At the MACE-MPA-0 (machine-learned potential) level, ordered Hf0.8Zr0.2Co (1 1 0) [P4/mmm, No. 123] (6.6 Å film) shows a surface formation energy of 1.6 J/m^2. According to SevenNet-l3i5 (machine-learned potential), the (110) surface of MnCo4Pd [P2/m] (6.6 Å film) has a surface formation energy of 1.8 J/m^2. At the HISS level, SrAg2GaS4 (1 0 0) [I-42m, No. 121] (6.7 Å film) (remark: doubtful: it includes the strain energy of another functional's geometry) shows a surface formation energy of 0.4 J/m^2. At the PET-MAD-S 1.6 (machine-learned potential) level, the (010) surface of LuB2C [Pbam] (13.5 Å film) shows a surface formation energy of 2.8 J/m^2. At the SCAN+rVV10 level, KNaCu2Te2 (11-20) [P-3m1, No. 164] (4.4 Å film) (remark: doubtful: it includes the strain energy of another functional's geometry) shows a surface formation energy of 0.5 J/m^2. According to DFT-PBEsol, Ti4CoSn (1 0 1) [P4/mcc, No. 124] (6.0 Å film) has a surface formation energy of 1.7 J/m^2. According to r²SCAN+SOC, CuBiSF2 (1 1 0) [Cmcm, No. 63] (7.3 Å film) (remark: doubtful: it includes the strain energy of another functional's geometry) has a surface formation energy of 0.2 J/m^2. At the MACE-MPA-0 (machine-learned potential) level, the (10-10) surface of Ru3Co2 [P-3m1] (4.6 Å film) shows a surface formation energy of 2.3 J/m^2. According to GAM, the (110) surface of Ta2Se3 [P21/m] (5.9 Å film) (remark: doubtful: it includes the strain energy of another functional's geometry) has a surface formation energy of 0.1 J/m^2. At the DFT-HSE06 level, the (1 1 0) face of SrTiF6 (strontium hexafluorotitanate) [Fm-3m, No. 225] (9.1 Å film) shows a surface formation energy of 0.5 J/m^2. At the r²SCAN+SOC level, RhPd8 (1 1 0) [I4/mmm, No. 139] (5.8 Å film) (remark: doubtful: it includes the strain energy of another functional's geometry) shows a surface formation energy of 1.7 J/m^2. According to EAM (force field), Ti4Ag3 (1 1 0) [I4/mmm, No. 139] (10.2 Å film) has a surface formation energy of 1.2 J/m^2. According to DFT-PBEsol, Ba2ZnSn (0 1 0) [P21/m, No. 11] (14.4 Å film) has a surface formation energy of 0.6 J/m^2. At the DFT-PBEsol level, the (100) surface of ScPt2Zn [I-4m2] (5.7 Å film) shows a surface formation energy of 1.9 J/m^2. At the PET-MAD-S 1.6 (machine-learned potential) level, Mg2La3In4 (0 0 1) [C2/m, No. 12] (17.2 Å film) shows a surface formation energy of 0.8 J/m^2. According to r²SCAN+rVV10, Pd2NiSb6 (10-10) [P-31m, No. 162] (11.4 Å film) (remark: doubtful: it includes the strain energy of another functional's geometry) has a surface formation energy of 0.9 J/m^2. At the r²SCAN+D3(BJ)-ATM level, ordered In0.75Ga0.25P (1 0 0) [I-42m, No. 121] (11.5 Å film) shows a surface formation energy of 1.2 J/m^2. At the DFT-r2SCAN level, YRhNiB2C (1 0 0) [I-4m2, No. 119] (5.4 Å film) shows a surface formation energy of 2.4 J/m^2. At the DFT-PBEsol level, BaGeAs (11-20) [P-6m2, No. 187] (4.6 Å film) shows a surface formation energy of 0.5 J/m^2. According to DFT-HSE06, MgLa2Y (1 0 0) [I-4m2, No. 119] (7.4 Å film) (remark: doubtful: it includes the strain energy of another functional's geometry) has a surface formation energy of 0.8 J/m^2. According to DFT-PBEsol, Li4SrAs2 (11-20) [R-3m, No. 166] (8.7 Å film) has a surface formation energy of 0.8 J/m^2. According to SG4, TiTa (1 0 0) [P4/nmm, No. 129] (14.7 Å film) has a surface formation energy of 2.3 J/m^2. According to SevenNet-0 (machine-learned potential), Ba2InO3Cl (1 0 0) [P4/nmm, No. 129] (8.4 Å film) has a surface formation energy of 0.6 J/m^2. At the HSE12s level, the (100) surface of InAl4As3Sb2 [Imm2] (8.4 Å film) (remark: doubtful: it includes the strain energy of another functional's geometry) shows a surface formation energy of 0.7 J/m^2. At the PBEsol+D3 level, matlockite-type BaFI (1 0 0) (4.6 Å film) shows a surface formation energy of 0.4 J/m^2. At the DFT-HSE06 level, Rb2GeClBr3 (1 0 0) [Immm, No. 71] (5.2 Å film) shows a surface formation energy of 0.1 J/m^2. According to DFT-r2SCAN, PdAu4In (1 0 0) [C2/m, No. 12] (8.7 Å film) has a surface formation energy of 1.1 J/m^2. According to DFT-PBEsol, Zr5Ru4Ni (1 1 0) [P4/mmm, No. 123] (6.8 Å film) has a surface formation energy of 2.2 J/m^2. According to DFT (LDA), Ru2Ir2CuAl3 (10-10) [R-3m, No. 166] (3.6 Å film) (remark: doubtful: it includes the strain energy of another functional's geometry) has a surface formation energy of 3.1 J/m^2. According to DFT-r2SCAN, the (100) surface of LiMgBN2 [I-4m2] (7.6 Å film) has a surface formation energy of 0.8 J/m^2. According to PET-OMAD-S (machine-learned potential), the (110) surface of Ta3Pt4 [I4/mmm] (11.9 Å film) has a surface formation energy of 2.0 J/m^2. According to vdW-DF3-opt1, the (101) surface of Ta5W [P4/mmm] (12.4 Å film) (remark: doubtful: it includes the strain energy of another functional's geometry) has a surface formation energy of 3.1 J/m^2.